Computed values

hybrid DFT (HSE06) run on RbKSrCr2O8 [R3m], +4.5% biaxial strain in the (0001) plane, other dimensions held finished: computed band gap = 4.49 eV
DFT (r2SCAN) run on GdRuGe2 [P21/m] finished: N(E) within ~0.2 eV of E_F = 0.331 states/eV per atom, DOS spin polarization near E_F = -6.37 %, maximum local spin moment = 6.822 μ_B
TASK run on PtN2 [Pa-3], -0.8% biaxial strain in the (001) plane finished: computed band gap = 1.90 eV
PBEsol+DMFT run on Au2Ni [I4/mmm] finished: largest screened d-shell local moment in the paramagnetic phase = 0.400 μ_B, maximum equal-time d-shell moment = 1.008 μ_B, mass enhancement m*/m = 2.255
DFT (LDA) run on W2MoVTe8 [P3m1], +1.5% biaxial strain in the (0001) plane finished: maximum local spin moment = 0.745 μ_B
hybrid DFT (HSE06) run on Nb5Pb [Cmmm] finished: Debye characteristic temperature from elastic data = 308.3 K
DFT (LDA) run on Os4Si3Ge3 [C222] (remark: doubtful: it includes the strain energy of another functional's geometry) finished: ΔH_f = -0.26 eV/atom
DFT (r2SCAN) run on AgFe4Hf [F-43m] finished: magnetization M = 1.51 μB/atom
rVV10 run on TiMo2WSe8 [P3m1] (remark: without LO-TO splitting) finished: highest Γ-point phonon frequency = 323 cm⁻¹
DFT-PBEsol run on SnCuCl3 [Pm] (remark: doubtful) finished: average high-frequency dielectric constant = 4.579, polarization-averaged long-wavelength refractive index = 2.140
DFT (r2SCAN) run on SnAg2 [Cmcm] finished: N(E) within ~0.2 eV of E_F = 0.266 states/eV per atom, modulus of rigidity (Hill average) = 21.38 GPa, isotropic Young's modulus in the Voigt–Reuss–Hill (VRH) scheme = 58.65 GPa, Poisson's ratio (Hill) = 0.372, aggregate compressional wave velocity V_P = 3.350 km s⁻¹, transverse elastic wave velocity in the polycrystal = 1.514 km s⁻¹
DFT-PBEsol run on Ga6Ni5Mn [Immm], +1% biaxial strain in the (001) plane (remark: not the ground state) finished: length of lattice vector a = 4.040 Å, cell parameter along the b axis = 5.993 Å, c lattice constant = 11.99 Å, ρ = 8.768 g/cm³, mean NN distance = 2.468 Å, shortest Ga–X distance (X in the first shell) = 2.450 Å
DFT (LDA) run on boron oxide-I, started as P31 finished: computed band gap = 6.25 eV [experiment: band gap = 9.0 eV (α, hexagonal)]
hybrid DFT (HSE06) run on BeTe [F-43m], +0.8% biaxial strain in the (111) plane finished: length of lattice vector a = 5.654 Å, ρ = 5.020 g/cm³, mean NN distance = 2.438 Å, shortest Be–X distance (X in the first shell) = 2.438 Å, largest Be–ligand distance in the first coordination shell = 2.452 Å, out-of-plane strain ε_⊥ for the (111) orientation = -0.301 % [experiment: unstrained BeTe (sphalerite, F-43m): a = 5.61 Å; unstrained BeTe (zincblende, F-43m): density = 5.09 g/cm³ (calculated density)]
PBEsol+DMFT run on La3Ru2Pb3 [C2/m] finished: largest screened d-shell local moment in the paramagnetic phase = 0.087 μ_B, maximum equal-time d-shell moment = 1.486 μ_B, mass enhancement m*/m = 1.071
HISS run on W2Nb4Si3Ge [Amm2] finished: N(E) within ~0.4 eV of E_F = 0.428 states/eV per atom
MS2 run on PbMgCs2 [Cmcm] (remark: doubtful: it includes the strain energy of another functional's geometry) finished: ΔH_f = -0.13 eV/atom
hybrid DFT (HSE06) run on β-magnesium molybdate, -1.5% biaxial strain in the (001) plane finished: length of lattice vector a = 10.14 Å, cell parameter along the b axis = 9.159 Å, c lattice constant = 7.090 Å, ρ = 3.879 g/cm³, mean NN distance = 1.796 Å, shortest Mg–X distance (X in the first shell) = 2.014 Å
OFR2 run on Al2Fe7 [P-3m1], at 10 GPa finished: magnetization M = 1.57 μB/atom
DFT (r2SCAN) run on Y6C2N [C2/m], -1.5% biaxial strain in the (010) plane finished: length of lattice vector a = 15.63 Å, cell parameter along the b axis = 3.612 Å, c lattice constant = 7.200 Å, ρ = 4.833 g/cm³, mean NN distance = 2.432 Å, shortest Y–X distance (X in the first shell) = 2.409 Å
DFT (r2SCAN) run on CdAu2GeTe4 [Pmm2] finished: volume per atom = 31.7 Å3/atom
DFT (LDA) run on Al4In2N3Sb3 [Cm], on the lattice of In2Al4N3As3 finished: N(E) within ~0.4 eV of E_F = 0.215 states/eV per atom
DFT (r2SCAN) run on Al2NbZr3C2 [P3m1], on the lattice of Zr3NbIn2C2 finished: mean NN distance = 2.485 Å, average Al-site bond length (12 nearest neighbors) = 3.212 Å
DFT-PBEsol run on NiOs2W [P4/mmm] finished: ΔH_f = 0.01 eV/atom